Simulation summary

| compound | space group | case | method | remark | theoretical bandgap [eV] |
|---|---|---|---|---|---|
| (100)-oriented orthorhombic HfRuSi surface | Pnma | 6.4 Å thick film | HSE06 hybrid DFT | - | 0.00 |
| (100)-oriented monoclinic Rh2Pt5 surface | C2/m | 8.6 Å thick film | vdW-DF3-opt2 | - | 0.00 |
| tetragonal Ru4Ga | I4/m | - | DFT-LDA | - | 0.00 |
| Mg2MnPd3 | P-3m1 | - | HSE06 hybrid DFT | not the ground state | 0.00 |